Computed values

rev-vdW-DF2 predicts that the band of the torsion of OH bonded to Si (one mode per cell) at the reacting site after the step O-HfBr3* + H → O-HfBr2* + HBr (earlier: HfBr4 binds at O-H and loses Br as HBr) on (101) surface of α-cristobalite SiO<sub>2</sub> with 4.9 Q³ silanols/nm² (1.6 nm² cell) (remark: such values missed their lab check in r2SCAN+rVV10; the product may have lower forms) has a harmonic frequency ω of 459 1/cm.